First-principles data

Hf₃PdSb₇(001) [Pnma, no. 62] was studied in learned potential, on a structure that it relaxed and DFT didn't, where its E_ads(H) from an ML potential on its own relaxed geometry without DFT relaxation equals -0.42 eV, its E_ads(N) from an ML potential on its own relaxed geometry without DFT relaxation equals -0.57 eV and its ΔE_H* − ΔE_N* (ML potential, geometry relaxed by the same potential and not by DFT) equals 0.14 eV.
Within learned potential, on a structure that it relaxed and DFT didn't, Ti₄C₃N(011̄8) [R3̄m, no. 166] is found to have an E_ads(H) from an ML potential on its own relaxed geometry without DFT relaxation of -0.29 eV, an E_ads(N) from an ML potential on its own relaxed geometry without DFT relaxation of 0.23 eV and a ΔE_H* − ΔE_N* (ML potential, geometry relaxed by the same potential and not by DFT) of -0.51 eV.
YAu₂Ga(112) [Cmcm, no. 63] (slab: large) was studied in learned potential, on a structure that it relaxed and DFT didn't, where its E_ads(H) from an ML potential on its own relaxed geometry without DFT relaxation equals -0.22 eV.
Y₂NiAg₂(001) [I4/mmm, no. 139] was studied in learned potential, on a structure that it relaxed and DFT didn't, where its E_ads(H) from an ML potential on its own relaxed geometry without DFT relaxation equals -0.13 eV, its CO adsorption energy from a machine learning potential (structure relaxed with that potential, not DFT) equals -0.24 eV and its machine-learning force field (MLFF) ΔE_ads(H) − ΔE_ads(CO) after MLFF relaxation with no DFT refinement equals 0.11 eV.
Within learned potential, on a structure that it relaxed and DFT didn't, Sc₂Hf₂C₃N(011̄8) [R3̄m, no. 166] is found to have an E_ads(H) from an ML potential on its own relaxed geometry without DFT relaxation of -1.35 eV.
Within learned potential, on a structure that it relaxed and DFT didn't, the (001) surface of NbGeAs [P4/nmm] (slab: large) is found to have an E_ads(H) from an ML potential on its own relaxed geometry without DFT relaxation of -0.06 eV.
Within learned potential, on a structure that it relaxed and DFT didn't, TiTaC₂(101̄4) [R3̄m, no. 166] (slab: large) is found to have an E_ads(H) from an ML potential on its own relaxed geometry without DFT relaxation of 0.11 eV.
Within learned potential, on a structure that it relaxed and DFT didn't, ScNiBC(001) [P4/nmm, no. 129] is found to have an E_ads(H) from an ML potential on its own relaxed geometry without DFT relaxation of -0.52 eV, a CO adsorption energy from a machine learning potential (structure relaxed with that potential, not DFT) of -1.01 eV and a machine-learning force field (MLFF) ΔE_ads(H) − ΔE_ads(CO) after MLFF relaxation with no DFT refinement of 0.49 eV.
ScZr₃C₃N(011̄8) [R3m, no. 160] was studied in learned potential, on a structure that it relaxed and DFT didn't, where its E_ads(H) from an ML potential on its own relaxed geometry without DFT relaxation equals -1.07 eV.